Computed values

WC gives Zr-site Co in c-Zr₃N₄ (space group I4̄3d) (1 out of 12) (remark: doubtful: the moment doesn't fit the electron count, so bands are partly filled on this k-mesh) a M_tot per cell of 0.818 Bohr magnetons and a maximum local spin moment of 0.579 Bohr magnetons.
DFT-HSE06 gives a neutral Ni vacancy in Mg2Rh5NiB2 (space group P4/mbm) (40-atom cell, from the pure elements) (remark: doubtful: it includes the strain energy of another functional's geometry) a formation enthalpy of 1.8 eV.